Calculated properties

crystal, space group, system, method, remark, result
Cd1 Mg1 S2, Pna2_1, "(100) face, 10.6 Å thick", LDA, doubtful: it includes the strain energy of another functional's geometry, γ_surf 0.56 J m⁻²
B2 O9 S2, -, nanosheet, vdW-DF3-opt2, -, E_vac − E_CBM 2.78 eV
Cr1 N5 Ti2 Zr2, I4/mmm, -, GGA-PBEsol, -, bulk modulus K 264 GPa
D022 TaAl3, -, "substitutional Re impurity at the Al site (Re(Al)) (site 1 of 2), 1/27 substitution", r2SCAN+SOC, -, electronic density of states near the Fermi level (within about 0.4 eV) 0.290 states/eV per atom
Ta2RuNiSi2, R3m, -, r2SCAN+rVV10, -, V/N 15.9 Å^3/atom
HfTiNi2, R-3m, "(11-20) surface, 6.2 Å film", MGGAC, -, WF 4.09 eV
Al5 Ga1 P6, R3, "substitutional Pb impurity at the Al site (Pb(Al)) (site 2 of 3), 1/20 substitution", LDA, "doubtful: the k-mesh, or the interpolation on it, may be too coarse", net μ_spin per cell 0.000 μB; largest atomic spin magnetic moment 0.000 μB
Mn1 Ru1 Se2, P-4m2, -, rVV10, without LO-TO splitting, ω_max(Γ) 277 cm^-1
Rb2PdH6, Fm-3m, "neutral Rb interstitial, 36-atom cell", GGA-PBEsol, doubtful, net μ_spin per cell 0.105 μB; largest atomic spin magnetic moment 0.010 μB
Bi3 S1 Sb1 Te5, Cm, -, rVV10, -, a-axis lattice constant 7.624 Å; cell parameter along the b axis 4.402 Å; unit cell dimension c 20.36 Å
In1 Po1 Rb1, Cmcm, "(001) face, 8.3 Å thick", r²SCAN, -, E_vac − E_CBM 2.70 eV
GaAl4As2Sb3, I-4m2, -, HSE, -, a-axis lattice constant 4.229 Å; unit cell dimension c 29.84 Å; ρ 4.311 g cm⁻³; average nearest-neighbor distance 2.575 Å; minimum interatomic distance 2.508 Å
NbPd2, Immm, "W substituting for Nb, 11.1% W", OFR2, -, electronic density of states near the Fermi level (within about 0.4 eV) 0.624 states/eV per atom
Ir2 Mo1, Pnma, "(100) face, 7.1 Å thick", HSEsol, -, WF 5.06 eV
La2 O5 Pd2, P4_2/m, -, PBEsol+DMFT, -, largest persistent d-electron local moment in the paramagnet 0.006 μB; max. instantaneous d moment 0.871 μB
LaBSiO5, P31, "neutral O vacancy (site 1 of 5), 24-atom cell", HSE, -, calculated largest gap near EF 5.311 eV; calculated HOMO-LUMO energy gap ΔEHL 5.311 eV
Ga4N3As, Cm, "(010) surface, 8.4 Å film", r2SCAN+SOC, doubtful: it includes the strain energy of another functional's geometry, γ_surf 0.60 J m⁻²
Cu1 Mg3 Si2 Y3, P-62m, "neutral Cu antisite on the Y site (Cu(Y)), 27-atom host supercell", AM05, -, electronic density of states near the Fermi level (within about 0.4 eV) 0.382 states/eV per atom
Fe1 Mo1 V6, Pm-3, "neutral vacant Mo site (Va(Mo)), 32-atom host supercell", HISS, -, electronic density of states near the Fermi level (within about 0.4 eV) 0.710 states/eV per atom
C1 N1 Ti6, P-31c, "neutral vacant N site (Va(N)), 48 atoms per supercell, pure elements as reference", HSE, doubtful: it includes the strain energy of another functional's geometry, formation energy 4.35 eV
Co1 In3 Y8, P6_3mc, "neutral interstitial Y (Y(i)), 24 atoms per supercell, pure elements as reference", BEEF-vdW, doubtful: it includes the strain energy of another functional's geometry, formation energy 3.33 eV
Nb4VSn2, R-3m, -, GGA-PBEsol, -, lowest zone-center optical phonon frequency (negative if imaginary) 104.1 cm^-1
Mg3MoN3, Cmcm, "(001) surface, 11.1 Å film", GGA-PBEsol, -, γ_surf 1.01 J m⁻²
Tl5F3Br2, C2/m, "S substituting for Br, 25% S", r²SCAN, -, calculated largest gap near EF 1.667 eV; calculated HOMO-LUMO energy gap ΔEHL 0.129 eV
Ge1 S1 Se3 Zr1, Cmc2_1, "nanosheet, thickness 1 layer", PET-OMat-S+D3(BJ) (machine-learned potential), -, ΔEf -0.76 eV/atom
Ruddlesden-Popper Ba2ZrO4, I4/mmm, "substitutional Ge impurity at the O site (Ge(O)) (next to 1 Zr), 1/20 substitution", HSE, -, calculated largest gap near EF 1.732 eV; calculated HOMO-LUMO energy gap ΔEHL 0.000 eV; net μ_spin per cell 2 μB; largest atomic spin magnetic moment 0.916 μB
AsSBr, P21/m, "Si substituting for As, 1 in 8", LDA, doubtful: it includes the strain energy of another functional's geometry, substitutional energy 0.23 eV
Ba4 O10 Sc3, I4/mmm, "substitutional La impurity at the Ba site (La(Ba)) (12-fold site), 1/8 substitution", MS-PBEl, -, electronic density of states near the Fermi level (within about 0.4 eV) 0.895 states/eV per atom
Co5 Ga6 Ni1, Cmmm, "(010) face, 18.1 Å thick", HISS, -, calculated band gap 0.00 eV
Cu1 La2 Si2 Zn1, P-6m2, "(11-20) face, 4.2 Å thick", SevenNet-l3i5 (machine-learned potential), -, γ_surf 1.14 J m⁻²
CrRh5, P-62m, "(10-10) surface, 4.0 Å film", GGA-PBEsol, -, WF 4.50 eV
Ca2 I6 Pb1, P-31m, "neutral vacant Ca site (Va(Ca)), 27-atom host supercell", r2SCAN+rVV10, doubtful, net μ_spin per cell 0.249 μB; largest atomic spin magnetic moment 0.038 μB